{"compound": "the reaction N2H4* → NH2NH* + H* on Mo(110) precovered with 6.2 Br per nm²", "system": "1.12 nm² cell", "method": "harmonic transition-state theory on RPBE//rev-vdW-DF2", "lg(k_fwd/s⁻¹) at 200 °C": 6.2, "lg(k_fwd/s⁻¹) at 300 °C": 7.4, "lg(k_fwd/s⁻¹) at 400 °C": 8.3, "log10(k_rev/s⁻¹) at 300 °C, per site at unit coverages": -0.8}
{"compound": "surface step CH2CH(ads) → C2H2(ads) + H(ads) on CsCl-structured RuSi(110) with mixed Ru/Si termination", "method": "harmonic transition-state theory on r2SCAN+rVV10//rev-vdW-DF2", "remark": "the same calculation in rev-vdW-DF2 missed its lab check on barriers", "lg(k_fwd/s⁻¹) at 200 °C": 4.1, "lg(k_fwd/s⁻¹) at 300 °C": 5.7, "lg(k_fwd/s⁻¹) at 400 °C": 6.8, "log10(k_rev/s⁻¹) at 300 °C, per site at unit coverages": 9.1}
{"compound": "Si2H6* → SiH3SiH2* + H* on the Si-terminated tetragonal MoSi2(112) surface", "method": "harmonic transition-state theory on optB88-vdW//rev-vdW-DF2", "remark": "the same calculation in rev-vdW-DF2 missed its lab check on barriers", "lg(k_fwd/s⁻¹) at 200 °C": 7.4, "lg(k_fwd/s⁻¹) at 300 °C": 8.2, "lg(k_fwd/s⁻¹) at 400 °C": 8.8, "log10(k_rev/s⁻¹) at 300 °C, per site at unit coverages": -1.0, "common logarithm of the reaction probability per molecule striking the surface from the gas at 300 °C": -3.1}
{"compound": "Ta(CH3)3Cl2* → Ta(CH3)3Cl* + Cl* on the Al-terminated Al3Ta(110) surface", "method": "harmonic transition-state theory on rev-vdW-DF2", "remark": "this method missed its lab check on barriers; an adsorbed state has a lower form, perhaps behind a barrier", "lg(k_fwd/s⁻¹) at 200 °C": 9.2, "lg(k_fwd/s⁻¹) at 300 °C": 9.7, "lg(k_fwd/s⁻¹) at 400 °C": 10.0}
{"compound": "reaction Zn(Me-amd)* → Zn* + Me-amd* on Ru(0001)", "system": "Me-amd: N,N'-dimethylacetamidinate", "method": "harmonic transition-state theory on r2SCAN+rVV10//rev-vdW-DF2", "remark": "the same calculation in rev-vdW-DF2 missed its lab check on barriers", "lg(k_fwd/s⁻¹) at 200 °C": 11.8, "lg(k_fwd/s⁻¹) at 300 °C": 11.9, "lg(k_fwd/s⁻¹) at 400 °C": 12.0, "log10(k_rev/s⁻¹) at 300 °C, per site at unit coverages": 8.1}
{"compound": "reaction CH3CHCH(a) → CH3CCH(a) + H(a) on PtSi(011), Si termination, b < a < c axis convention", "method": "harmonic transition-state theory on RPBE//rev-vdW-DF2", "lg(k_fwd/s⁻¹) at 200 °C": -5.5, "lg(k_fwd/s⁻¹) at 300 °C": -2.4, "lg(k_fwd/s⁻¹) at 400 °C": -0.3, "log10(k_rev/s⁻¹) at 300 °C, per site at unit coverages": -2.2}
{"compound": "the reaction CH2C(CH2)NCHC* → CH2C(CH2)N* + CHC* on Si-terminated NiSi2(111)", "method": "harmonic transition-state theory on rev-vdW-DF2", "remark": "this method missed its lab check on barriers", "lg(k_fwd/s⁻¹) at 200 °C": -0.8, "lg(k_fwd/s⁻¹) at 300 °C": 1.8, "lg(k_fwd/s⁻¹) at 400 °C": 3.7, "log10(k_rev/s⁻¹) at 300 °C, per site at unit coverages": 4.9}
{"compound": "the reaction CH2NH2* → CH2NH* + H* on N/Ti-terminated TiN(100)", "method": "harmonic transition-state theory on rev-vdW-DF2", "remark": "this method missed its lab check on barriers", "lg(k_fwd/s⁻¹) at 200 °C": 0.5, "lg(k_fwd/s⁻¹) at 300 °C": 2.5, "lg(k_fwd/s⁻¹) at 400 °C": 4.0, "log10(k_rev/s⁻¹) at 300 °C, per site at unit coverages": 7.1}
{"compound": "CHCHCHCHCCHC* → CCHCHCHCCHC* + H* on Rh(111)", "method": "harmonic transition-state theory on RPBE//rev-vdW-DF2", "lg(k_fwd/s⁻¹) at 200 °C": 9.0, "lg(k_fwd/s⁻¹) at 300 °C": 9.7, "lg(k_fwd/s⁻¹) at 400 °C": 10.3, "log10(k_rev/s⁻¹) at 300 °C, per site at unit coverages": 7.8}
{"compound": "the reaction cyclo[C(CHC)CHCHCHCH]* → CHCHC(CHC)CHCH* on Ni(111)", "method": "harmonic transition-state theory on RPBE//rev-vdW-DF2", "lg(k_fwd/s⁻¹) at 200 °C": 1.8, "lg(k_fwd/s⁻¹) at 300 °C": 3.7, "lg(k_fwd/s⁻¹) at 400 °C": 5.1, "lg(k_rev/s⁻¹) at 300 °C": 11.0}
{"compound": "H loss from cyclo[C(C)CHCHCHCH]* to the surface, giving cyclo[C(C)CCHCHCH]* + H*, on Ir(111)", "method": "harmonic transition-state theory on optB88-vdW//rev-vdW-DF2", "remark": "the same calculation in rev-vdW-DF2 missed its lab check on barriers", "lg(k_fwd/s⁻¹) at 200 °C": 4.9, "lg(k_fwd/s⁻¹) at 300 °C": 6.5, "lg(k_fwd/s⁻¹) at 400 °C": 7.6, "log10(k_rev/s⁻¹) at 300 °C, per site at unit coverages": 7.1}
{"compound": "reaction CH* → C* + H* on Ni/Si-terminated NiSi(010) (axes b < a < c)", "method": "harmonic transition-state theory on RPBE//rev-vdW-DF2", "lg(k_fwd/s⁻¹) at 200 °C": 2.7, "lg(k_fwd/s⁻¹) at 300 °C": 4.5, "lg(k_fwd/s⁻¹) at 400 °C": 5.8, "log10(k_rev/s⁻¹) at 300 °C, per site at unit coverages": 8.8}
{"compound": "Cl loss from Ta(NH)Cl* to give Ta(NH)* and Cl* on the N-terminated (10-11) facet of epsilon-TaN", "method": "harmonic transition-state theory on RPBE//rev-vdW-DF2", "lg(k_fwd/s⁻¹) at 200 °C": 3.2, "lg(k_fwd/s⁻¹) at 300 °C": 4.8, "lg(k_fwd/s⁻¹) at 400 °C": 5.9, "log10(k_rev/s⁻¹) at 300 °C, per site at unit coverages": 10.0}
{"compound": "Al(CH3)ClF* → Al(CH3)Cl* + F* on the Al-terminated Al3Ti(110) surface", "method": "harmonic transition-state theory on optB88-vdW//rev-vdW-DF2", "remark": "the same calculation in rev-vdW-DF2 missed its lab check on barriers", "lg(k_fwd/s⁻¹) at 200 °C": 6.9, "lg(k_fwd/s⁻¹) at 300 °C": 8.0, "lg(k_fwd/s⁻¹) at 400 °C": 8.7, "log10(k_rev/s⁻¹) at 300 °C, per site at unit coverages": 11.5, "common logarithm of the reaction probability per molecule striking the surface from the gas at 300 °C": 0.0}
{"compound": "(CH3)3CNH2* → CH3C(CH2)(CH3)NH2* + H* on W(110)", "method": "harmonic transition-state theory on RPBE//rev-vdW-DF2", "lg(k_fwd/s⁻¹) at 200 °C": 5.1, "lg(k_fwd/s⁻¹) at 300 °C": 6.3, "lg(k_fwd/s⁻¹) at 400 °C": 7.2, "log10(k_rev/s⁻¹) at 300 °C, per site at unit coverages": 3.0, "common logarithm of the reaction probability per molecule striking the surface from the gas at 300 °C": -7.5}
{"compound": "the reaction Mo(NH)Cl* → MoCl* + NH* on Mo/N-terminated β-Mo2N(001)", "method": "harmonic transition-state theory on RPBE//rev-vdW-DF2", "lg(k_fwd/s⁻¹) at 200 °C": 0.8, "lg(k_fwd/s⁻¹) at 300 °C": 3.0, "lg(k_fwd/s⁻¹) at 400 °C": 4.6, "log10(k_rev/s⁻¹) at 300 °C, per site at unit coverages": 6.4}
{"compound": "reaction Al(N(CH3)2)* + H* → Al* + HN(CH3)2* on Al-terminated RuAl(100)", "method": "harmonic transition-state theory on RPBE//rev-vdW-DF2", "log10 k_fwd (s⁻¹ per site, unit coverages) at 200 °C": -4.9, "log10 k_fwd (s⁻¹ per site, unit coverages) at 300 °C": -1.6, "log10 k_fwd (s⁻¹ per site, unit coverages) at 400 °C": 0.7, "log10(k_rev/s⁻¹) at 300 °C, per site at unit coverages": 2.6}
{"compound": "the reaction Ni(C2H5)Cl* → Ni(C2H4)Cl* + H* on Al/Ni-terminated NiAl(110)", "method": "harmonic transition-state theory on optB88-vdW//rev-vdW-DF2", "remark": "the same calculation in rev-vdW-DF2 missed its lab check on barriers; the barrier may be too low, as DFT didn't follow the whole path", "lg(k_fwd/s⁻¹) at 200 °C": 8.0, "lg(k_fwd/s⁻¹) at 300 °C": 8.8, "lg(k_fwd/s⁻¹) at 400 °C": 9.4, "log10(k_rev/s⁻¹) at 300 °C, per site at unit coverages": 7.1}
{"compound": "formation of SiH3SiH2* and SiH2* from SiH3SiH2SiH2* on (021)-oriented C49-TiSi2 with silicon termination (axis convention a < c < b)", "method": "harmonic transition-state theory on rev-vdW-DF2", "remark": "this method missed its lab check on barriers", "lg(k_fwd/s⁻¹) at 200 °C": 6.8, "lg(k_fwd/s⁻¹) at 300 °C": 7.8, "lg(k_fwd/s⁻¹) at 400 °C": 8.6, "log10(k_rev/s⁻¹) at 300 °C, per site at unit coverages": 4.5}
{"compound": "SiI3N(C(CH3)(NCH3))(CH3)* → Me-amd* + SiI3* on the Si-terminated CoSi2(111) surface", "system": "Me-amd: N,N'-dimethylacetamidinate", "method": "harmonic transition-state theory on r2SCAN+rVV10//rev-vdW-DF2", "remark": "the same calculation in rev-vdW-DF2 missed its lab check on barriers; a lower, chelated state may have been missed; only an estimate, as no saddle converged", "lg(k_fwd/s⁻¹) at 200 °C": 6.3, "lg(k_fwd/s⁻¹) at 300 °C": 7.4, "lg(k_fwd/s⁻¹) at 400 °C": 8.2}
{"compound": "the reaction Co(iPr-amd)2* → Co(iPr-amd)* + iPr-amd* on Al/Co-terminated CoAl(110)", "system": "iPr-amd: N,N'-diisopropylacetamidinate", "method": "harmonic transition-state theory on RPBE//rev-vdW-DF2", "remark": "the program warned about an electronic state; the saddle has no imaginary mode on a rigid slab; may be bound too weakly, as this method favours another spin; DFT didn't follow the whole path; the reactant is unbound in this method, so this means little", "lg(k_fwd/s⁻¹) at 200 °C": -4.3, "lg(k_fwd/s⁻¹) at 300 °C": -1.8, "lg(k_fwd/s⁻¹) at 400 °C": 0.0}
{"compound": "the reaction Al(CH3CH(CH2)CH3)I2* → Al(CH3CH(CH2)CH3)I* + I* on Al-terminated θ-CuAl2(001)", "method": "harmonic transition-state theory on RPBE//rev-vdW-DF2", "lg(k_fwd/s⁻¹) at 200 °C": 11.2, "lg(k_fwd/s⁻¹) at 300 °C": 11.5, "lg(k_fwd/s⁻¹) at 400 °C": 11.7, "log10(k_rev/s⁻¹) at 300 °C, per site at unit coverages": 11.6, "common logarithm of the reaction probability per molecule striking the surface from the gas at 300 °C": 0.0}
{"compound": "surface reaction CH2C(CH2)NC(CH3)NC(CH2)CH2* → CH2C(CH)NC(CH3)NC(CH2)CH2* + H* on the Ni-terminated δ-Ni2Si(100) surface (axes b < a < c)", "method": "harmonic transition-state theory on r2SCAN+rVV10//rev-vdW-DF2", "remark": "the same calculation in rev-vdW-DF2 missed its lab check on barriers", "lg(k_fwd/s⁻¹) at 200 °C": 5.5, "lg(k_fwd/s⁻¹) at 300 °C": 6.8, "lg(k_fwd/s⁻¹) at 400 °C": 7.7, "log10(k_rev/s⁻¹) at 300 °C, per site at unit coverages": 10.2}
{"compound": "CHCHCHCHCHC* → CHCHCCHCHC* + H* on Co(0001)", "method": "harmonic transition-state theory on optB88-vdW//rev-vdW-DF2", "remark": "the same calculation in rev-vdW-DF2 missed its lab check on barriers", "lg(k_fwd/s⁻¹) at 200 °C": 6.9, "lg(k_fwd/s⁻¹) at 300 °C": 8.1, "lg(k_fwd/s⁻¹) at 400 °C": 9.0, "log10(k_rev/s⁻¹) at 300 °C, per site at unit coverages": 7.9}